First-principles data

compound  theory  remark  shortest interatomic distance to Au at the equilibrium adsorption site (lowest in energy) [Å]  adsorption height at the most stable site, measured from the clean surface's topmost atom [Å]  net atomic charge from Bader analysis at the most stable site [e]  unsigned Hirshfeld spin moment of the adatom in its ground-state adsorption site [μB]
lone Ti adatom on 3% biaxially compressed Au(111)  r2SCAN+rVV10  the adatom is metastable, as it's lower once it enters or rearranges the surface  2.57  1.93  1.25  1.81